Simulation summary

| crystal | symmetry | system | theory | remark | defect formation energy [eV] |
|---|---|---|---|---|---|
| monoclinic Sc₃Bi₂Se | C2/m, No. 12 | neutral Bi vacancy (V_Bi) (site 2 of 3), 36-atom cell, chemical potentials of the pure elements | DFT (r2SCAN) | - | 2.8 |
| triclinic In₃Al₃PAs₅ | P1, No. 1 | neutral antisite As on the In sublattice (As_In) (site 2 of 3), 36-atom cell, chemical potentials of the pure elements | hybrid DFT (HSE06) | doubtful: it includes the strain energy of another functional's geometry | 2.1 |
| trigonal AuCu₅Sn₃Bi₃ | P3m1, No. 156 | neutral antisite Au on the Cu sublattice (Au_Cu) (site 1 of 5), 36-atom cell, chemical potentials of the pure elements | MACE-MPA-0 (machine-learned potential) | - | -0.4 |
| tetragonal La₂Ni₃Zn₅ | P4̄m2, No. 115 | neutral native Ni interstitial (Niᵢ), 30-atom cell, chemical potentials of the pure elements | DFT (LDA) | doubtful: it includes the strain energy of another functional's geometry | 0.0 |
| Cd2Sn3ZnO6 | Cm | neutral Cd-on-Sn antisite (site 3 of 3), 24-atom cell, from the pure elements | r²SCAN+rVV10 | - | 2.1 |
| tetragonal Mg₄YPt₅ | P4/mmm, No. 123 | neutral Pt vacancy (V_Pt) (site 1 of 3), 40-atom cell, chemical potentials of the pure elements | DFT (LDA) | doubtful: it includes the strain energy of another functional's geometry | 2.0 |
| triclinic Al₂PAs | P1, No. 1 | neutral interstitial H atom (Hᵢ), 32-atom cell, chemical potentials of the pure elements | rSCAN | doubtful: it includes the strain energy of another functional's geometry | 2.2 |
| monoclinic Zr₃TaWC₅ | Cm, No. 8 | neutral Zr vacancy (V_Zr) (site 2 of 3), 30-atom cell, chemical potentials of the pure elements | vdW-DF-C09 | doubtful: it includes the strain energy of another functional's geometry | 9.3 |
| tetragonal TaRu₂Rh | P4/mmm, No. 123 | neutral antisite Ta on the Rh sublattice (Ta_Rh), 32-atom cell, chemical potentials of the pure elements | hybrid DFT (HSE06) | doubtful: it includes the strain energy of another functional's geometry | 0.8 |
| monoclinic Co₅Pd₄Ni₃ | Cm, No. 8 | neutral Co vacancy (V_Co) (next to 4 Co, 3 Ni and 4 Pd), 36-atom cell, chemical potentials of the pure elements | DFT-PBEsol | - | 1.5 |
| triclinic Ge₁₁Si | P1, No. 1 | neutral native Ge interstitial (Geᵢ), 36-site supercell, μ_Ge at the Ge-rich limit | PET-OMat-S (machine-learned potential) | - | 3.0 |
| trigonal As | P3̄m1, No. 164 | neutral interstitial N atom (Nᵢ), 36-atom cell, chemical potentials of the pure elements | r²SCAN+D3(BJ) | - | 2.1 |
| tetragonal HfGaS | P4/nmm, No. 129 | neutral Hf vacancy (V_Hf), 24-atom cell, chemical potentials of the pure elements | LDA+SOC | doubtful: it includes the strain energy of another functional's geometry | 3.9 |
| hexagonal Zr₂ZnN | P6₃/mmc, No. 194 | neutral Zr vacancy (V_Zr), 32-atom cell, chemical potentials of the pure elements | DFT-PBEsol | - | 3.6 |
| tetragonal Ca₂Ir₄NiP₃ | P4̄m2, No. 115 | neutral interstitial O atom (Oᵢ), 30-atom cell, chemical potentials of the pure elements | DFT (r2SCAN) | - | -0.8 |
| YSc2InN4 | Cmmm | neutral In-on-Sc antisite, 32-atom cell, from the pure elements | DFT-PBEsol | - | 4.2 |
| triclinic SrCuBiSe₃ | P1̄, No. 2 | neutral interstitial Xe atom (Xeᵢ), 36-atom cell, chemical potentials of the pure elements | DFT (r2SCAN) | - | 2.1 |
| Y2Ir3PtSi4 | P-4m2 | neutral Y vacancy, 30-atom cell, from the pure elements | MACE-MPA-0 (machine-learned potential) | - | 4.1 |
| triclinic Sn₂GeSi₂ | P1, No. 1 | neutral Si vacancy (V_Si) (site 3 of 4), 30-atom cell, chemical potentials of the pure elements | optB86b-vdW | doubtful: it includes the strain energy of another functional's geometry | 1.8 |
| orthorhombic Ge₃Si | Pmmn, No. 59 | neutral Ge vacancy (V_Ge) (next to 3 Ge and 1 Si), 32-site supercell, μ_Si at the Si-rich limit | PET-OMAD-S (machine-learned potential) | - | 2.5 |
| Mn2AuC | P63/mmc | neutral Au vacancy, 32-atom cell, from the pure elements | hybrid DFT (HSE06) | doubtful: it includes the strain energy of another functional's geometry | 1.2 |
| orthorhombic Ga₅AlP₅Sb | Pmm2, No. 25 | neutral antisite Ga on the P sublattice (Ga_P) (site 2 of 5), 24-atom cell, chemical potentials of the pure elements | r²SCAN+D4 | - | 2.7 |
| cubic MgY₃N | Pm3̄m, No. 221 | neutral antisite Mg on the Y sublattice (Mg_Y), 40-atom cell, chemical potentials of the pure elements | DFT (r2SCAN) | - | 1.0 |
| tetragonal NiAg₂Al₄ | I4mm, No. 107 | neutral Al vacancy (V_Al) (next to 4 Ni), 35-atom cell, chemical potentials of the pure elements | DFT-PBEsol | doubtful | 1.4 |